When BaAu2GaGe (I-4m2) is calculated with SevenNet-0 (machine-learned potential), the VRH shear modulus G is 15.35 GPa, the Young's modulus (Voigt–Reuss–Hill average) is 42.65 GPa, the elastic stiffness c11 is 86.72 GPa, the elastic stiffness c12 is 54.26 GPa, the elastic stiffness c13 is 55.37 GPa and the elastic stiffness c33 is 77.47 GPa.

We ran SevenNet-l3i5 (machine-learned potential) on LaNiSiN (P4/nmm) and found that its VRH shear modulus G is 41.57 GPa, its Young's modulus (Voigt–Reuss–Hill average) is 113.3 GPa, its elastic stiffness c11 is 171.4 GPa, its elastic stiffness c12 is 96.36 GPa, its elastic stiffness c13 is 119.2 GPa and its elastic stiffness c33 is 264.6 GPa.

When CoPdPt₃Ni₄ (Fmm2) is calculated with PET-OMat-S (machine-learned potential), the VRH shear modulus G is 75.10 GPa, the Young's modulus (Voigt–Reuss–Hill average) is 199.4 GPa, the highest zone-center phonon frequency of the computed cell is 222.9 cm⁻¹, the excess enthalpy over a mechanical mixture of I4/mmm CoPt₄Ni₄ and I4/mmm CoPd₄Ni₄ is -3.869 meV/atom, the polycrystalline Poisson's ratio ν (Hill average) is 0.328 and the longitudinal wave velocity of the polycrystalline aggregate is 4.599 km/s.

When In₂Al₂As₃Sb (Amm2) is calculated with PBEsol, the VRH shear modulus G is 28.91 GPa, the Young's modulus (Voigt–Reuss–Hill average) is 74.38 GPa, the polycrystalline Poisson's ratio ν (Hill average) is 0.286 and the empirically predicted hardness HV is 4.366 GPa.

We ran r2SCAN on CsSnSbBr6 (P312) and found that its VRH shear modulus G is 2.11 GPa, its Young's modulus (Voigt–Reuss–Hill average) is 5.92 GPa, its elastic stiffness c11 is 17.13 GPa, its elastic stiffness c12 is 13.79 GPa and its elastic stiffness c13 is 8.31 GPa.

When CsKNa₂SeTe (P4mm) is calculated with PET-OMat-S (machine-learned potential), the VRH shear modulus G is 8.32 GPa, the Young's modulus (Voigt–Reuss–Hill average) is 21.15 GPa, the elastic stiffness c11 is 31.76 GPa, the elastic stiffness c12 is 6.45 GPa, the elastic stiffness c13 is 11.35 GPa and the elastic stiffness c33 is 18.66 GPa.

When CoAuSn2 (P-3m1) is calculated with PET-OMat-S (machine-learned potential), the VRH shear modulus G is 37.25 GPa, the Young's modulus (Voigt–Reuss–Hill average) is 98.74 GPa, the elastic stiffness c11 is 132.2 GPa, the elastic stiffness c12 is 76.48 GPa, the elastic stiffness c13 is 65.11 GPa and the elastic stiffness c33 is 172.3 GPa.

When MoCo₂Ni (Fmmm) is calculated with SevenNet-0 (machine-learned potential), the VRH shear modulus G is 65.57 GPa, the Young's modulus (Voigt–Reuss–Hill average) is 180.1 GPa, the elastic stiffness c11 is 283.1 GPa, the elastic stiffness c12 is 207.9 GPa, the elastic stiffness c13 is 216.2 GPa and the elastic stiffness c33 is 285.1 GPa.

When Ag₂In₂Te₃S (C2) is calculated with PET-MAD-S 1.6 (machine-learned potential), the VRH shear modulus G is 12.95 GPa, the Young's modulus (Voigt–Reuss–Hill average) is 35.20 GPa, the highest zone-center phonon frequency of the computed cell is 282.2 cm⁻¹, the excess enthalpy over a mechanical mixture of I4̄2d AgInTe₂ and I4̄2d AgInS₂ is 13.79 meV/atom, the polycrystalline Poisson's ratio ν (Hill average) is 0.359 and the longitudinal wave velocity of the polycrystalline aggregate is 3.216 km/s.

When Li₉Sb₂As (Immm) is calculated with MACE-MPA-0 (machine-learned potential), the VRH shear modulus G is 28.17 GPa, the Young's modulus (Voigt–Reuss–Hill average) is 66.53 GPa, the highest zone-center phonon frequency of the computed cell is 397.0 cm⁻¹, the excess enthalpy over a mechanical mixture of Fm3̄m Li₃Sb and Fm3̄m Li₃As is 6.699 meV/atom, the polycrystalline Poisson's ratio ν (Hill average) is 0.181 and the longitudinal wave velocity of the polycrystalline aggregate is 4.771 km/s.

We ran EAM (force field) on NiCu₂Al₂ (Cm) and found that its VRH shear modulus G is 22.78 GPa, its Young's modulus (Voigt–Reuss–Hill average) is 62.57 GPa, its polycrystalline Poisson's ratio ν (Hill average) is 0.373, its longitudinal wave velocity of the polycrystalline aggregate is 4.436 km/s, its isotropic aggregate VS is 1.995 km/s and its Debye temperature from elastic constants is 278.5 K.

We ran PET-OMAD-S+D3(BJ) (machine-learned potential) on ZrSn₄S₁₀ (C2/m) and found that its VRH shear modulus G is 25.95 GPa, its Young's modulus (Voigt–Reuss–Hill average) is 64.93 GPa and its polycrystalline Poisson's ratio ν (Hill average) is 0.251.